Simulation summary

- amorphous InGaZnO$_4$ generated with a cooling rate of 270 K/ps, In atom (bonded to 6 O; 3.65 Å from the defect) at an O vacancy (charge 0; the missing O was bonded to 2 In and 1 Ga; nearest metals In at 1.7 Å, In at 2.1 Å, Ga at 2.4 Å, Ga at 3.1 Å and Ga at 3.4 Å): HSE06 on r2SCAN geometries (remark: such values missed their lab check, which had only other elements; a learned potential made the glass; the structure isn't a minimum in HSE06) C_Q (e²qQ/h) of ¹¹⁵In -190 MHz